a-HfO$_2$/O-Ru(EtCp)* with 6.7 OH nm⁻², formed via O-H* + Ru(EtCp)(dmpd) → O-Ru(EtCp)* + Hdmpd, reaction Ru(EtCp)* + H2 → RuH* + EtCpH, simulation cell cross-section 1.19 nm² by rev-vdW-DF2//r²SCAN+rVV10 (remark: not checked against measurements; one patch of a glass that a learned potential made; the reference surface relaxed to a lower form) => energy of the separated products relative to the separated reactants 2.89 eV, reaction energy between isolated reactants and isolated products, surface annealed 2.48 eV
clean TiN(100) surface, reaction Mo(CO)6 → Mo(CO)5* + CO*, simulation cell cross-section 1.16 nm² by optB88-vdW//r²SCAN+rVV10 (remark: not checked against measurements) => reaction energy to the adsorbed products relative to the separated reactants (annealed surface) -2.11 eV
clean Ru(0001) surface, RuO4 adsorbed on a full inhibitor layer of octylphosphonic acid (bound by OctPO3H2 → PC8H18O3* + ½ H2; 5.7 per nm²), simulation cell cross-section 1.57 nm² by optB88-vdW//r²SCAN+rVV10 (remark: not checked against measurements; includes a rearrangement of the surface) => adsorption energy of the intact molecule, negative when bound -0.96 eV
clean W(110) surface, reaction Hf(NMe2)4 → C8H23HfN4* + H* (by C-H scission; Hf(NMe2)4 = tetrakis(dimethylamido)hafnium) at a full inhibitor layer of (dimethylamino)dimethyl(3,3,3-trifluoropropyl)silane (bound by SiMe2(C2H4CF3)(NMe2) → SiC6H13NF3* + CH3*; 1.3 per nm²), less one molecule per cell,, A = 1.48 nm², P = 10 Pa by transition-state theory on rev-vdW-DF2//r²SCAN+rVV10 (remark: not checked against measurements; with estimated vibrations) => Arrhenius activation energy for reaction from the adsorbed state (250 °C) 0.37 eV, log10 k$_{fwd}$ (k$_{fwd}$ in s⁻¹, adsorbed reactant) at 250 °C 9.5, log10 of the rate constant of the reverse reaction in s⁻¹ at 250 °C 1.2, log10 of the reaction probability per surface collision at 250 °C 0.0
fluorine-functionalized amorphous SiO$_2$ at a coverage of 4.1 F/nm², reaction MoOCl4 → MoOCl4* (with its Mo=O added across a bond of the surface's Si, which opens), simulation cell cross-section 1.45 nm² by rev-vdW-DF2//r²SCAN+rVV10 (remark: not checked against measurements; one patch of a glass that a learned potential made; the slab has a lower form) => reaction energy to the adsorbed products, relative to the separated reactants 0.03 eV
clean Cu(111) surface, reaction Ru(tmm)(CO)3 → Ru(tmm)(CO)2* + CO* (Ru(tmm)(CO)3 = tricarbonyl(trimethylenemethane)ruthenium) at a full inhibitor layer of octylphosphonic acid (bound by OctPO3H2 → PC8H18O3* + ½ H2; 5.4 per nm²), less one molecule per cell,, simulation cell cross-section 1.48 nm² by rev-vdW-DF2//r²SCAN+rVV10 (remark: not checked against measurements; a structure isn't fully relaxed; a surface atom is drawn up, over an unknown barrier; from a constrained structure, not a true saddle; the inhibitors move aside, over an unknown barrier; the reference layer relaxed to a lower form) => transition-state level, with the zero of energy at the separated reactants 3.67 eV, ΔE‡ (from the adsorbed state) 4.00 eV, change in transition-state energy due to the inhibitor (inhibited − uninhibited, most favorable site on each) 3.72 eV